r2SCAN+rVV10 predicts that tetragonal (P42/nmc) Hf0.25Zr0.75O2 with Y on 12.5% of the cation sites and compensating vacancies on 3.12% of the O sites (stress-free, one quasi-random Zr21Hf7Y4O62 cell) (remark: not checked against measurements; the tetragonal cell is distorted, and is tetragonal only on average) has a min(a_pc, b_pc, c_pc) of 5.122 angstrom, an intermediate pseudo-cubic cell parameter of 5.123 angstrom and a pseudocubic long-axis length of 5.148 angstrom.

PBEsol predicts that Hf0.5Zr0.5O2 with the monoclinic P21/c structure and 6.25% cationic substitution by Sn (lattice-matched to the polar phase's (001) plane under -2% biaxial strain, own minimum-energy orientation, cation disorder from a single Hf15Zr15Sn2O64 SQS) (remark: not checked against measurements) has a min(a_pc, b_pc, c_pc) of 4.932 angstrom, an intermediate pseudo-cubic cell parameter of 5.143 angstrom and a pseudocubic long-axis length of 5.361 angstrom.

PBEsol predicts that ZrO2 in the tetragonal P42/nmc structure with Ga replacing 12.5% of the cations, charge-balanced by vacancies on 3.12% of the O sites (lattice-matched to the polar phase's (111) plane under -2% biaxial strain, own minimum-energy orientation, cation disorder from a single Zr28Ga4O62 SQS) (remark: not checked against measurements; the tetragonal cell is distorted, and is tetragonal only on average) has a min(a_pc, b_pc, c_pc) of 5.046 angstrom, an intermediate pseudo-cubic cell parameter of 5.084 angstrom and a pseudocubic long-axis length of 5.138 angstrom.

PBEsol gives Cr-doped monoclinic HfO2 (P21/c) with Cr on 12.5% of cation sites and charge-compensating vacancies on 3.12% of O sites (fully relaxed, single Hf28Cr4O62 SQS) (remark: not checked against measurements) a min(a_pc, b_pc, c_pc) of 5.092 angstrom, an intermediate pseudo-cubic cell parameter of 5.121 angstrom and a pseudocubic long-axis length of 5.262 angstrom.

PBEsol gives antipolar orthorhombic (Pbca) ZrO2 with In on 6.25% of the cation sites and Ta on 6.25% of the cation sites (stress-free, one quasi-random Zr28In2Ta2O64 cell) (remark: not checked against measurements) a min(a_pc, b_pc, c_pc) of 5.017 angstrom, an intermediate pseudo-cubic cell parameter of 5.069 angstrom and a pseudocubic long-axis length of 5.242 angstrom.

PBEsol predicts that tin-doped tetragonal-phase Hf0.5Zr0.5O2 (P42/nmc), doping level 6.25% of cation sites (fully relaxed, single Hf15Zr15Sn2O64 SQS) (remark: not checked against measurements) has a min(a_pc, b_pc, c_pc) of 5.060 angstrom, an intermediate pseudo-cubic cell parameter of 5.060 angstrom and a pseudocubic long-axis length of 5.189 angstrom.

LDA predicts that ZrO2 in the tetragonal P42/nmc structure with La replacing 6.25% of the cations, charge-balanced by vacancies on 1.56% of the O sites (lattice-matched to the polar phase's (111) plane under -2% biaxial strain, own minimum-energy orientation, cation disorder from a single Zr30La2O63 SQS) (remark: not checked against measurements) has a min(a_pc, b_pc, c_pc) of 5.053 angstrom, an intermediate pseudo-cubic cell parameter of 5.059 angstrom and a pseudocubic long-axis length of 5.134 angstrom.

PBEsol gives monoclinic ZrO2, space group P21/c, with Sc on 12.5% and Ta on 12.5% of cation sites (fully relaxed, single Zr24Sc4Ta4O64 SQS) (remark: not checked against measurements) a min(a_pc, b_pc, c_pc) of 5.095 angstrom, an intermediate pseudo-cubic cell parameter of 5.181 angstrom and a pseudocubic long-axis length of 5.266 angstrom.